In dangling bond with two As and two O back-bonds close to the interface between Al2O3 and the In-terminated InAs(001) surface, 1.0 Å into the InAs from interface 1, the upper cation-terminated (001) face of InAs against Al2O3, Fermi level at the VBM of InAs, against H2 molecules by HISS (remark: one site in one model; not converged with the cell's size; not checked against measurements) -> ΔEf (q = +1) from the H-terminated site -1.96 eV